{"compound": "orthorhombic perovskite zinc metagermanate", "system": "Li on the Zn site", "method": "derived from HSE06, and from the study of a defect (r²SCAN, against HSE06's band edges, with one trapped carrier's self-interaction removed)", "impurity acceptor level depth, measured from the closest band edge [eV]": 0.67}